Calculated properties

According to DFT-HSE06, the beta-HgS (110) surface [F-43m, #216] (4.2 Å film) has an electron affinity of 4.02 eV.
At the DFT-PBE level, the (100) surface of PbSn4Se5 [I4/mmm] (8.5 Å film) shows an electron affinity of 3.77 eV.
At the DFT-HSE06 level, the rhombohedral NaSScTe (11-20) surface [R3m, #160] (6.0 Å film) shows an electron affinity of 3.19 eV.
At the r²SCAN+D3(BJ) level, a slab cut parallel to the (100) plane of LaOSbZn (about 8 Å thick (on the ordered crystal's own axes), with Bi for the outermost Sb) shows an electron affinity of 2.42 eV.
According to rev-vdW-DF2, an ultrathin sheet of monoclinic PtS2Se2Sn [P2/m, #10] (2 layers) has an electron affinity of 4.96 eV.
According to DFT-PBEsol, the trigonal ordered Mg0.25Zn0.75O (11-20) surface [P3m1, #156] (6.5 Å film) has an electron affinity of 4.15 eV.
At the DFT (LDA) level, the monoclinic ordered AlAs0.75Sb0.25 (010) surface [Cm, #8] (10.3 Å film) shows an electron affinity of 4.52 eV.
According to DFT-PBEsol, the (10-10) surface of wurtzite InSb [P63mc] (11.9 Å film) has an electron affinity of 3.99 eV. In experiments on InSb (F-43m), the electron affinity is 4.6 eV.